Calculations on Fe in an interstitial position (Fe(i)) in zincblende Ge0.5Si0.5 (ordered configuration, +1 charge state, 3 unpaired spins, carrier scattering excluded, defect density 1e20 cm⁻³) with r2SCAN + T-matrix and Boltzmann transport (remark: this method missed its lab check on dopants that give free carriers; leaves out scattering by the defect's spin or reorientation; rough, as its electronic state depends on the k-points; the real, disordered material conducts heat much less well) yield a lattice thermal conductivity at 300 K with defect scattering from force-constant changes only (defect mass neglected) of 77.0 W/mK.
Calculations on an O atom (neighbours Ga at 1.90 Å (which has 3 O), Ga at 1.99 Å (6 O), Ga at 2.01 Å (4 O), Ga at 2.24 Å (5 O); 2.77 Å from the defect) at an O vacancy holding one H (charge 0; as H on metal; the missing O was bonded to 3 Ga; nearest metals Ga at 2.0 Å, Ga at 2.1 Å, Ga at 2.1 Å, Ga at 3.0 Å and Ga at 3.2 Å) in amorphous Ga2O3 with r2SCAN meta-GGA (remark: not checked against measurements; a learned potential made the glass; this form is never the stable one in HSE06) yield an isotropic ¹⁷O hyperfine constant a_iso of -59.2 MHz, a principal ¹⁷O hyperfine coupling constant of smallest magnitude of -47.0 MHz, a principal value of A(¹⁷O) with the second-largest magnitude of -47.3 MHz and a principal value of A(¹⁷O) with the largest magnitude of -83.4 MHz.